HSE06 on r2SCAN geometries gives the undissociated 60° dislocation in gallium arsenide in F4̄3m (Burgers vector 1/2⟨110⟩, line along ⟨110⟩, glide plane (111), core structure: glide set, with a 5/7 ring and a single period, dipole array with cores 20 Å apart) (remark: not checked against measurements) an average dislocation energy per unit length for the arsenic and gallium cores, core and elastic terms included of 0.959 eV/Å.
r2SCAN+rVV10 gives one HCl molecule in amorphous SiO2 (at one cell's bottleneck, in a ring of 7 Si and 7 O atoms, centred 2.1 Å from the nearest atom of the undisturbed glass, closest contact H to O 2.06 Å) (remark: not checked against measurements; a learned potential made the glass) an E_a for permeation (highest transition state on the easiest route through the glass vs. the free gas) of 1.03 eV, a diffusion activation energy E_D (maximum along the most favourable pathway through the glass, measured from the most stable site) of 1.45 eV and a ZPE correction to the permeation barrier of 0.06 eV.
r2SCAN+rVV10 gives initially bare α-Al2O3(0001), after adsorbing 5.1 HCl per nm² (1.37 nm² cell) a mean atoms-in-molecules (AIM) charge by Bader partitioning for added H with O coordination number 1 of 0.63 e and an average H–O distance for added H with 1 bonded O neighbours of 0.974 Å.
r2SCAN + a Boltzmann size-effect model gives V₂B₃ in Cmcm ((010) surface orientation, [001] transport direction, no grain boundaries, purely diffuse surface scattering) (remark: not checked against measurements; its bulk resistivity comes from a calculation that missed its lab check) a 295 K resistivity of a square nanowire, 5 nm × 5 nm cross-section of 25.8 uOhm cm, a 295 K resistivity of a square nanowire, 10 nm × 10 nm cross-section of 18.0 uOhm cm and a 295 K resistivity of a square nanowire, 20 nm × 20 nm cross-section of 14.0 uOhm cm.
DFT-r2SCAN predicts that an O atom (of a hydroxyl; neighbours Zn at 1.96 Å (which has 4 O), Zn at 1.99 Å (5 O), In at 2.21 Å (4 O); H at 0.979 Å; 0.98 Å from the defect) at interstitial H (charge -1; as a hydroxyl; nearest metals Zn at 2.4 Å, Zn at 2.6 Å, Zn at 2.6 Å, Ga at 2.7 Å and In at 2.7 Å) in amorphous In-Ga-Zn-O (In:Ga:Zn = 1:1:4) (remark: such values missed their lab check; a learned potential made the glass; the structure isn't a minimum in HSE06; it may ionize in a larger cell; metals trap two of the electrons, and in HSE06 such forms are almost never as stable as charge +1) has a C_Q (e²qQ/h) of ¹⁷O of -4.92 MHz and an EFG tensor asymmetry of 0.11.
DFT-r2SCAN gives a Zn atom (neighbours O at 1.92, 1.95, 2.06 and 2.07 Å; H at 1.90 Å; nearest metal Zn at 3.04 Å; 1.9 Å from the defect) at interstitial H (charge 0; as H on metal; nearest metals Zn at 1.8 Å, Zn at 1.9 Å, In at 2.0 Å, Zn at 2.4 Å and Ga at 3.2 Å) in amorphous In-Ga-Zn-O (In:Ga:Zn = 2:1:1) (remark: a learned potential made the glass; the isotropic part lacks core polarization; this form is never the stable one in HSE06) a contact hyperfine coupling to the Zn-67 nucleus of -16.8 MHz, a principal ⁶⁷Zn hyperfine coupling constant of smallest magnitude of -9.6 MHz, an intermediate-magnitude ⁶⁷Zn A-tensor principal component of -16.6 MHz and a ⁶⁷Zn HFC tensor principal value of greatest magnitude of -24.2 MHz.
rev-vdW-DF2 predicts that the Ir(C₂H₅)(CO)₃* fragmentation step giving Ir(CO)₃* + C₂H₅* on an Ir(111) slab (remark: the barrier may be far too high, as the path may not begin at the reactant's lowest pose) has an Ir-C separation at the saddle point for the dissociating bond of 2.57 Å, a magnitude of the imaginary vibrational wavenumber at the saddle point, slab kept rigid of 391 cm-1, a net Bader charge on the adsorbate in the activated complex of -0.29 e and a ΔZPE‡ (forward) of -0.11 eV.
DFT-r2SCAN gives an unsupported 0.94-nm-thick nanosheet with (110) faces, made of tantalum in Im3̄m (4-monolayer film, J ∥ [11̄1̄], 300 K) (remark: not checked against measurements) a conductance per unit width in the ballistic limit (Fermi energy shifted by -0.2 eV) of 18.3 G₀/nm, a conductance per unit width in the ballistic limit (Fermi energy shifted by -0.1 eV) of 16.2 G₀/nm, a conductance per unit width in the ballistic limit (Fermi energy shifted by +0.1 eV) of 15.6 G₀/nm and a conductance per unit width in the ballistic limit (Fermi energy shifted by +0.2 eV) of 15.1 G₀/nm.
DFT-HSE06 gives a nearest-neighbor Sb_Si–Nᵢ pair in diamond cubic silicon in Fd3̄m (total magnetic moment 1 μB for q = +1 and 0 μB for q = 0) (remark: such energies were too low in their lab check) a vertical photoluminescence energy for electron capture at charge +1 of 0.26 eV and a vertical photoionisation energy for hole release from charge state +1 of 0.88 eV.
ωB97M-V//r2SCAN+rVV10 predicts that amorphous HfO₂ bearing 6.7 OH per nm², with adsorbed GaCl₃ (molecular adsorption, coverage 0.84 nm⁻²) (remark: not checked against measurements; one small patch, and a learned potential made the glass; counts from the monomer, though the vapour can be largely dimers; a bond of the surface opens) has an adsorbate binding energy E_b (more negative = stronger binding) of -2.32 eV.
DFT-PBEsol gives Al-doped rutile TiO₂ with 4 Al replacing Ti and 2 O vacancies per 8 formula units (most favorable arrangement found, P1 symmetry, no external stress) (remark: not checked against measurements; the rutile cell is probably only metastable) a wavenumber of the lowest-lying optic mode at the Brillouin-zone centre (22-atom cell, no LO–TO splitting) of 112 cm-1 and a highest optical phonon frequency at q = 0 (22-atom cell, no non-analytical correction) of 846 cm-1.
r2SCAN-D4//ωB97X-D3(BJ) predicts that the electron-attachment-induced fragmentation of vapor-phase GeFBr₃ into GeFBr₂⁻ and neutral Br (remark: not checked against measurements) has a 0 K thermochemical threshold energy of -0.59 eV.